First-principles data

| Crystal | Space group | expt. | Functional | Result |
|---|---|---|---|---|
| NpHg2Cd2 | C2/m | - | r²SCAN | D_calc 11.62 g/cm³; E_hull (compound itself excluded from the hull) 40 meV per atom; cohesive energy (E_coh) 1.66 eV/atom; DOS(EF) 0.53 per eV per atom |
| CsCaPO4 | R3 | - | r2SCAN+rVV10 | D_calc 3.03 g/cm³; E_hull (compound itself excluded from the hull) 79 meV per atom; cohesive energy (E_coh) 5.39 eV/atom |
| LaCoGe | P4/nmm | - | r2SCAN+rVV10 | D_calc 7.28 g/cm³; E_hull (compound itself excluded from the hull) 38 meV per atom; cohesive energy (E_coh) 5.03 eV/atom; DOS(EF) 0.41 per eV per atom |
| NdNiSi | I41md | - | r²SCAN | D_calc 6.58 g/cm³; DOS(EF) 0.76 per eV per atom |
| NaAcTe2 | Fm-3m | - | r2SCAN+rVV10 | D_calc 6.58 g/cm³; E_hull (compound itself excluded from the hull) 132 meV per atom; cohesive energy (E_coh) 4.01 eV/atom |
| GaSbO4 | P21212 | GaSbO4 (tetragonal, P42/mnm): density 6.57 g/cm³ | r2SCAN+rVV10 | D_calc 6.72 g/cm³; E_hull (compound itself excluded from the hull) 15 meV per atom; cohesive energy (E_coh) 4.73 eV/atom |
| NpNiBN | P4/nmm | - | r²SCAN | D_calc 11.51 g/cm³; E_hull (compound itself excluded from the hull) -48 meV per atom; cohesive energy (E_coh) 6.02 eV/atom; DOS(EF) 0.54 per eV per atom |
| BaGePoO6 | P312 | - | r2SCAN+rVV10 | D_calc 6.19 g/cm³; E_hull (compound itself excluded from the hull) 38 meV per atom; cohesive energy (E_coh) 4.64 eV/atom |
| AlB2-type VB2 | P6/mmm | density 5.1 g/cm³ (AlB2 type, X-ray density), cohesive energy 438.2 kcal/mol (derived from formation enthalpy at 298 K) | r²SCAN | D_calc 5.18 g/cm³; E_hull (compound itself excluded from the hull) -61 meV per atom; cohesive energy (E_coh) 6.46 eV/atom; DOS(EF) 0.39 per eV per atom |
| Hg | Fm-3m | Hg (solid, R-3m): density 14.193 g/cm³ (234.35 K), cohesive energy 65 kJ/mol, or 0.674 eV per atom (0 K) | r2SCAN+rVV10 | D_calc 13.50 g/cm³; cohesive energy (E_coh) 0.73 eV/atom; DOS(EF) 0.338 per eV per atom |
| LiMg3 | Fm-3m | - | r²SCAN | D_calc 1.55 g/cm³; E_hull (compound itself excluded from the hull) 10 meV per atom; cohesive energy (E_coh) 1.71 eV/atom; DOS(EF) 0.29 per eV per atom |
| Gd3Y2Pt2Sb | I-42m | - | r²SCAN | D_calc 9.24 g/cm³; E_hull (compound itself excluded from the hull) 17 meV per atom; cohesive energy (E_coh) 5.33 eV/atom; DOS(EF) 0.84 per eV per atom |